Computed values

ordered Sn0.2Si0.8C in R3m, #160 | PBE+D3 | CBM effective mass 0.37 m0
monoclinic hafnium dioxide in P21/c, #14 | DFT-PBEsol | CBM effective mass 1.26 m0
KYSn2O6 in Fm-3m, #225 | AM05 | CBM effective mass 0.21 m0
ordered GeS0.25Se0.25Te0.5 in Pm, #6, +2.25% shear strain between [100] and [010] | rev-vdW-DF2 (remark: doubtful: the gap is so narrow that the bands may be inverted) | CBM effective mass 0.33 m0
TaSbV2O10 in Pm | DFT (LDA) | CBM effective mass 2.01 m0
AlInGa2O6 in R3 | DFT-PBE | CBM effective mass 0.24 m0
YPaO4 in I41/amd, #141, +4.5% biaxial strain in the (001) plane | DFT-r2SCAN | CBM effective mass 2.47 m0
RbPbI2Br in Pmmm, #47 | DFT-r2SCAN | CBM effective mass 0.53 m0
ZrSi3O8 in C2, #5, at 9 GPa | DFT-PBEsol | CBM effective mass 2.77 m0
Sc4AsN3 in Cm, #8 | DFT-PBEsol | CBM effective mass 0.83 m0
ordered Sn0.5Ge0.5O2 in I41/a, #88 | GLLB-SC | CBM effective mass 0.23 m0
PbSrHf2O6 in Pmm2 | WC (remark: doubtful) | CBM effective mass 1.07 m0
ordered Mg0.4Cd0.2Hg0.4Te in I-4m2, #119, -3% biaxial strain in the (110) plane | DFT-PBE | CBM effective mass 0.07 m0
cadmium metastannate in Cm, #8 | DFT (LDA) (remark: doubtful: the gap is so narrow that the bands may be inverted) | CBM effective mass 0.14 m0
ordered Ge0.5Si0.5O2 in Pmma, #51 | DFT-PBE | CBM effective mass 0.51 m0
ordered In0.2Ga0.8As in R3m, #160, at 8 GPa | DFT-PBEsol | CBM effective mass 0.05 m0
HfGe2Si3N8 in C2, #5 | rSCAN | CBM effective mass 0.45 m0
ordered Ga0.25Al0.75As0.75Sb0.25 in Cm, #8, +1.5% shear strain between [001] and [010] | DFT (LDA) (remark: doubtful) | CBM effective mass 0.28 m0
Cs4HfSnCl12 in R-3m, #166 | DFT-PBEsol | CBM effective mass 0.92 m0
BaSrHfSnO6 in Pmmm, #47, +0.8% uniaxial strain along [010] | DFT-r2SCAN | CBM effective mass 0.36 m0
InF3 in Pm-3m, -2.4% biaxial strain in the (001) plane | DFT (LDA) | CBM effective mass 0.41 m0
Ta2SnTiO8 in I-42m | r²SCAN+rVV10 (remark: doubtful) | CBM effective mass 1.00 m0
rutile TiO2 in P42/mnm, +2.4% biaxial strain in the (110) plane | GFN1-xTB (tight binding) | CBM effective mass 1.25 m0 [observed: unstrained TiO2 (anatase, I41/amd): electron mass 1 m_e (single crystal)]
Mg2SnGeO6 in R3 | DFT-PBE | CBM effective mass 0.32 m0
stannous oxide, atomically thin sheet, +4.8% uniaxial strain along a shortest lattice vector | DFT-r2SCAN (remark: doubtful) | CBM effective mass 1.04 m0
alpha-quartz SiO2 in P3221 | DFT-PBE | CBM effective mass 1.37 m0 [observed: SiO2 (amorphous): electron mass 0.5 m_e (film, tunnelling effective mass, thermally grown thin oxide, Fowler-Nordheim tunnelling)]
cubic BaTiO3 in Pm-3m | DFT (LDA) (remark: doubtful: the differences between the cells may be largely numerical noise or rounding) | CBM effective mass 0.53 m0 [observed: BaTiO3 (phase not stated): electron mass 10 m_e (smallest effective mass, slightly oxygen-deficient)]
iron(III) chloride, atomically thin sheet | LDA+U (remark: doubtful) | CBM effective mass 3.13 m0
NaBiO2 in C2/c, #15 | DFT-PBE | CBM effective mass 0.43 m0
Pb2SbNbO6 in Amm2, #38, +1.2% biaxial strain in the (001) plane | DFT-r2SCAN | CBM effective mass 0.69 m0
2H-tungsten telluride in P63/mmc, #194 | vdW-DF-C09 | CBM effective mass 0.41 m0
ordered Cd0.5Zn0.5S0.5Se0.5 in P3m1, #156 | DFT (LDA) | CBM effective mass 0.09 m0